Computed values

Q: What does PBEsol (partly with r2SCAN force constants) + T-matrix give for Ba substituting for Si in 4H-CSi [P63mc, no. 186] (4H structure, k site of the Si sublattice, defect charge -2) (remark: not checked against measurements; the defect's scattering is probably a little low; a weak resonance can come from the cell's size; from a small supercell, whose images affect the defect strongly)?
A: The resonant phonon-scattering frequency is 2.8 THz.